Calculated properties

Calculations on a free-standing 1.17 nm thick (10-10) film of ruthenium metal in No. 194 (10 atomic planes, Ru termination top and bottom with bulk-truncated d$_{12}$ = 0.78 Å, ordered H adsorption on the top side, coverage 8.7 atoms/nm²) with PBEsol on rescaled r²SCAN geometries (remark: not checked against measurements) yield an energy of adsorption per hydrogen atom from 1/2 H$_{2}$, negative when bound, neglecting zero-point vibrations of -0.77 eV.